DFT results

r²SCAN predicts that Mo2Ta2W3 (R-3m) has a worst-axis ρ0λ of 11.9 ×10⁻¹⁶ Ω m².
r²SCAN gives CaPt3 (R-3m) (remark: metallic, and in good metals electrons carry most of the heat) a K/μ of 2.52, a speed of sound (longitudinal) of 4.23 km s⁻¹, a transverse sound velocity of 2.15 km s⁻¹, an average elastic wave velocity vm of 2.41 km s⁻¹, a characteristic Debye temperature Θ of 272 K and a κph,min of 0.68 W/(m·K).